Calculations on ordered CsBr₀.₅Cl₀.₅ (space group P4/mmm, No. 123) with revPBE+D3 yield an E_mix (ref. CsBr and CsCl, both Pm3̄m) of 11.04 meV atom⁻¹.